orthorhombic Ag<sub>2</sub>LuY<sub>3</sub>O<sub>4</sub> [Amm2, orthorhombic] / r2SCAN meta-GGA / E<sub>f</sub> -2.65 eV atom⁻¹
BaSrCa2Ge2 [Pmn21] / MN12-SX / calculated E<sub>g</sub> (direct) 0.837 eV
trigonal VInCaF<sub>6</sub> [P312, trigonal], ε = -2.25% along [0001], all other strain components zero / DFT (PBEsol) / largest on-site spin moment 1.605 μB / ΔE vs. the undeformed cell 0.817 meV/atom / uniaxial stress σ (positive in tension) -0.682 GPa
cubic InAgPtSc [F-43m, cubic] / SCAN / E<sub>f</sub> -0.78 eV atom⁻¹
SrAl4 [I4/mmm] / r2SCAN+rVV10 (remark: doubtful) / D(E) averaged from about 0.2 eV below to about 0.2 eV above E<sub>F</sub> 0.381 states/eV per atom
tetragonal MoTi<sub>3</sub>Ge<sub>2</sub> [P4/mmm, tetragonal] / HISS / D(E) averaged from about 0.2 eV below to about 0.2 eV above E<sub>F</sub> 0.409 states/eV per atom
tetragonal PtWZr<sub>6</sub> [I4/mmm, tetragonal], fixed Nb<sub>6</sub>WPt cell / DFT (PBEsol) / lowest zone-center optical phonon frequency (negative if imaginary) 104.1 cm-1
rhombohedral ordered Rb<sub>0.5</sub>Cs<sub>0.5</sub>Br [R-3m, rhombohedral] / BEEF-vdW / calculated E<sub>g</sub> (direct) 4.204 eV
monoclinic silicon (Si) [C2/m, monoclinic], ε_[100] = +1%, uniaxial / DFT (PBEsol) / ΔE vs. the undeformed cell 0.724 meV/atom / uniaxial stress σ (positive in tension) 1.159 GPa
ScIrFeGa [F-43m] / DFT (PBEsol) / lowest zone-center optical phonon frequency (negative if imaginary) 157.6 cm-1
CdZn5Se3Te3 [P3m1] / WC (remark: doubtful: the gap is so narrow that the bands may be crossed or inverted) / calculated E<sub>g</sub> (direct) 0.034 eV
trigonal PbBa<sub>2</sub>S<sub>3</sub> [P-3m1, trigonal] / TASK (remark: doubtful) / hole effective mass (harmonic mean over directions) 1.073 m_e
monoclinic YCs<sub>2</sub>SbTe<sub>4</sub> [P2/m, monoclinic] / DFT (PBEsol) (remark: doubtful) / electron band mass 0.25 m_e
hexagonal SnTi<sub>3</sub> / CHGNet 0.3.0 (machine-learned potential) / lowest zone-center optical phonon frequency (negative if imaginary) 65.39 cm-1
Nb8Ni3Ru [C2/m] / PET-OMAD-S (machine-learned potential) (remark: without LO-TO splitting) / top zone-centre optical mode 246 cm-1
monoclinic TeSe<sub>2</sub> [C2, monoclinic] / r2SCAN+rVV10 (remark: doubtful: it relaxed to a cell whose proportions differ from the given one's by over 8%) / average volume per atom 28.8 Å³ per atom
orthorhombic Ni<sub>2</sub>Sc<sub>4</sub>In<sub>3</sub>Mg [Amm2, orthorhombic] / DFT (PBEsol) / D(E) averaged from about 0.4 eV below to about 0.4 eV above E<sub>F</sub> 0.741 states/eV per atom / frequency of the highest optical mode at Γ in the computed cell 238.3 cm-1 / formation energy referenced to the I4/mmm phases of Mg<sub>2</sub>Sc<sub>2</sub>Ni and In<sub>2</sub>Sc<sub>2</sub>Ni -45.91 meV/atom
SrGa2P2 [P63/mmc] / MS2 (remark: doubtful: it includes the strain energy of another functional's geometry) / E<sub>f</sub> -0.68 eV atom⁻¹
TaAgAl [Imma] / r2SCAN meta-GGA / E<sub>f</sub> -0.01 eV atom⁻¹
tetragonal Ga<sub>2</sub>BaSiN<sub>4</sub> [I-42m, tetragonal] / PET-MAD-S 1.6 (machine-learned potential) / E<sub>f</sub> -0.67 eV atom⁻¹
YScInN3 [Imm2], -1% biaxial strain in the (001) plane / RS-DDH / calculated E<sub>g</sub> (direct) 2.338 eV
orthorhombic magnesium gallate (MgGa<sub>2</sub>O<sub>4</sub>) [Cmcm, orthorhombic], fixed MgAl<sub>2</sub>O<sub>4</sub> cell / DFT (PBEsol) / lowest zone-center optical phonon frequency (negative if imaginary) 72.92 cm-1 / average electronic part of the relative permittivity 3.973 / directionally averaged long-wavelength refractive index 1.993; vs experiment: unstrained MgGa2O4 (spinel, Fd-3m): refractive index = 2 (single crystal, at 300 nm, ellipsometry)
tetragonal ordered Sn<sub>0.75</sub>Ge<sub>0.25</sub>O<sub>2</sub> [P-4m2, tetragonal], -2% isotropic strain within the (110) plane / DFT (PBEsol) / ΔE vs. the undeformed cell 6.235 meV/atom / mean biaxial stress (tension positive) -3.879 GPa
orthorhombic Mo<sub>2</sub>YLaN<sub>6</sub> [Amm2, orthorhombic], -2.25% isotropic strain within the (010) plane / SevenNet-0 (machine-learned potential) / average volume per atom 14.3 Å³ per atom
trigonal AgCo<sub>2</sub>Ru [P3m1, trigonal] / r2SCAN meta-GGA / a 2.650 Å / c 8.704 Å / calculated density 10.25 g/cc / avg. NN distance r<sub>NN</sub> 2.502 Å
LiSb3O4Cl2 [Amm2] / HSE06 hybrid DFT (remark: without LO-TO splitting) / top zone-centre optical mode 586 cm-1
orthorhombic AlNi<sub>5</sub> [Cmmm, orthorhombic], ε_[001] = -1.5%, uniaxial / DFT (PBEsol) (remark: without LO-TO splitting) / top zone-centre optical mode 348 cm-1
hexagonal ordered Mg<sub>0.5</sub>Zn<sub>0.5</sub>S<sub>0.5</sub>Se<sub>0.5</sub> [P6<sub>3</sub>mc, hexagonal], 4 GPa / r2SCAN meta-GGA / relative volume change -5.501 %
cubic cesium telluride (Cs<sub>2</sub>Te) [Fm-3m, cubic] / WC / average volume per atom 56.2 Å³ per atom
MnAu3S4 [I-42m] / MACE-MPA-0 (machine-learned potential) (remark: doubtful: it relaxed to a cell whose proportions differ from the given one's by over 8%) / E<sub>f</sub> -0.07 eV atom⁻¹
Ga3AlAs4 [R3m], on the lattice of Ga3AlP4 / PBE0 / calculated band gap 2.46 eV; vs experiment: Ga0.75Al0.25As (alloy, F-43m): band gap = 1.81 eV (film, 300 K, direct, reflectivity)
IrRhCdGa [F-43m] / HSE06 hybrid DFT / D(E) averaged from about 0.2 eV below to about 0.2 eV above E<sub>F</sub> 0.229 states/eV per atom / Fermi velocity averaged over the Fermi surface 9.983 10⁵ m/s / G<sub>Hill</sub> 69.25 GPa / Young's modulus E in the Hill approximation 186.2 GPa / elastic stiffness c11 281.8 GPa / elastic stiffness c12 158.5 GPa